DFT results

DD-PBE0 on HSE06 geometries run on α-Al2O3 (space group R-3c), C on O's site next to La on Al's site, charge +1, spin 1/2, about C1 symmetry, nucleus: Al with 5 O at 1.83 to 1.98 Å and 1 C at 2.26 Å, 2.26 Å from the atom with the most spin (remark: this charge is never the stable one) finished: e²qQ/h of ²⁷Al = -3.01 MHz, Voronoi spin population of the atom = 0.059 electrons
HSE run on w-AlN, vanadium substitutional on Al, charge -1, spin 3/2, about C1 symmetry, nucleus: Al with 4 N at 1.84 to 1.90 Å, 3.13 Å from the atom with the most spin finished: e²qQ/h of ²⁷Al = -3.99 MHz, η_Q = 0.66, Voronoi spin population of the atom = 0.008 electrons, spin-up minus spin-down s occupation in the atom's PAW sphere = 0.002 electrons, local p-channel spin population (PAW-sphere projection) = 0.002 electrons, d-orbital spin population in the atom's PAW sphere = 0.001 electrons